non-crystalline Ga₂O₃, reaction Ga-O + H2 → Ga-H + H-O of one molecule with one Ga-O bond, one 1.78 Å bond screened for low saddle-point and product energies, nearest neighbours 4 O for the attacked Ga and 2 Ga for the leaving O, whose bond angle is 140°; PBE0-D3(BJ) on r2SCAN+rVV10 geometries (remark: a learned potential made the glass; reducing the cations instead may be far more favourable; the attacked bond doesn't fully break); computed E_LUMO − E_HOMO at Γ for the TS cell 4.35 eV; computed Γ-point electronic gap of the cell in the reaction's final state 4.64 eV
B- and P-doped silica glass with B:P:Si = 3:2:14 (simulated as Si₂₈B₆P₄O₇₅), reaction B-O + H2S → B-SH + H-O of one molecule with one B-O bond, for one 1.37 Å B–O bond chosen for a low-energy transition state, attacked B bonded to 3 O, leaving O bonded to 1 B and 1 Si with a bond angle of 118°; PBE0-D3(BJ) on r2SCAN+rVV10 geometries (remark: the glass is a bond-switching model); computed zone-centre energy gap of the cell prior to the molecule's arrival 7.73 eV; computed Γ-point electronic gap of the cell in the initial state (molecule in place, not yet reacted) 6.47 eV